Simulation summary

| crystal | space group | functional | result |
|---|---|---|---|
| Sr3Pt8Au | R3m | r²SCAN | maximum ρλ over the transport axes 14.9 ×10⁻¹⁶ Ω m² |
| La₂ZnGa₄Al₃ | P4̄m2 | r²SCAN | maximum ρλ over the transport axes 31.9 ×10⁻¹⁶ Ω m² |
| Sr₂AuAl₄Si₃ | P4̄m2 | r²SCAN | maximum ρλ over the transport axes 182 ×10⁻¹⁶ Ω m² |
| Ba₂LaPd₉ | R3̄m | r²SCAN | maximum ρλ over the transport axes 52.0 ×10⁻¹⁶ Ω m² |
| Sc8Co2Ag | Imm2 | r²SCAN | maximum ρλ over the transport axes 106 ×10⁻¹⁶ Ω m² |
| Sc₆GaS₅ | C2/m | r²SCAN | maximum ρλ over the transport axes 17.0 ×10⁻¹⁶ Ω m² |
| BaSi | Cmcm | r²SCAN | maximum ρλ over the transport axes 83.2 ×10⁻¹⁶ Ω m² |
| NiV₂S₄ | C2/m | r²SCAN | maximum ρλ over the transport axes 168 ×10⁻¹⁶ Ω m²; degree of spin polarization of the current 100 % |
| La3Rh4Ga4 | C2/m | r²SCAN | maximum ρλ over the transport axes 32.5 ×10⁻¹⁶ Ω m² |
| Mg₅Ga₂Sn₂ | Cmce | r²SCAN | maximum ρλ over the transport axes 29.8 ×10⁻¹⁶ Ω m² |
| Pd12SnSb3 | P4/mmm | r²SCAN | maximum ρλ over the transport axes 20.6 ×10⁻¹⁶ Ω m² |
| Ba₂In₁₅Bi₂ | R3̄m | r²SCAN | maximum ρλ over the transport axes 21.0 ×10⁻¹⁶ Ω m² |
| ScMgZr₂ | Pmm2 | r²SCAN | maximum ρλ over the transport axes 38.2 ×10⁻¹⁶ Ω m² |
| Ag2InBi2 | P21/m | r2SCAN+rVV10 | maximum ρλ over the transport axes 19.9 ×10⁻¹⁶ Ω m² |
| FeRu₃Ir₄ | C2/m | r²SCAN | maximum ρλ over the transport axes 11.7 ×10⁻¹⁶ Ω m² |
| Ca₇Pt₄Sn₁₃ | P4/m | r²SCAN | maximum ρλ over the transport axes 48.8 ×10⁻¹⁶ Ω m² |
| V₄WMn₅ | P4/mmm | r²SCAN | maximum ρλ over the transport axes 15.3 ×10⁻¹⁶ Ω m²; degree of spin polarization of the current 31 % |
| Zr₂TiNi₂Pd₂As₄ | Pm | r²SCAN | maximum ρλ over the transport axes 317 ×10⁻¹⁶ Ω m² |
| YMg₃Pd₂ | Immm | r²SCAN | maximum ρλ over the transport axes 32.4 ×10⁻¹⁶ Ω m² |
| Cu₅Au₆Sb | P2/m | r²SCAN | maximum ρλ over the transport axes 14.3 ×10⁻¹⁶ Ω m² |
| HfTa5B4 | P4/m | r²SCAN | maximum ρλ over the transport axes 15.3 ×10⁻¹⁶ Ω m² |
| Sc₂TaNbC₄ | P2/m | r²SCAN | maximum ρλ over the transport axes 31.8 ×10⁻¹⁶ Ω m² |
| MoPd | Pmma | r²SCAN | maximum ρλ over the transport axes 15.4 ×10⁻¹⁶ Ω m² |
| Ta3VRu | C2/m | r²SCAN | maximum ρλ over the transport axes 18.1 ×10⁻¹⁶ Ω m² |
| La₄InBiO | Cmcm | r2SCAN+rVV10 | maximum ρλ over the transport axes 45.1 ×10⁻¹⁶ Ω m²; degree of spin polarization of the current 27 % |
| Ti₅Ga₂C₃ | R3̄m | r²SCAN | maximum ρλ over the transport axes 102 ×10⁻¹⁶ Ω m² |
| Cu₁₅Zn | P4/mmm | r²SCAN | maximum ρλ over the transport axes 7.56 ×10⁻¹⁶ Ω m² |
| Co₃Rh₃Pt₂ | Pmmm | r²SCAN | maximum ρλ over the transport axes 8.77 ×10⁻¹⁶ Ω m²; degree of spin polarization of the current 13 % |
| Rh₂IrSn₄ | C2/m | r²SCAN | maximum ρλ over the transport axes 42.4 ×10⁻¹⁶ Ω m² |
| La₂InGa₄Al₃ | P4̄m2 | r²SCAN | maximum ρλ over the transport axes 34.5 ×10⁻¹⁶ Ω m² |
| SrCaRhP | Amm2 | r²SCAN | maximum ρλ over the transport axes 158 ×10⁻¹⁶ Ω m² |
| Ni2Te3Se | C2/m | r2SCAN+rVV10 | maximum ρλ over the transport axes 17.5 ×10⁻¹⁶ Ω m² |